Simulation summary

Compound; Symmetry; Theory; Remark; Excess enthalpy over a mechanical mixture of P6/mmm VB2 and P6/mmm NbB2 [meV atom⁻¹]
rhombohedral VNb2B6; R-3m; DFT-LDA; doubtful: it includes the strain energy of another functional's geometry; 34.77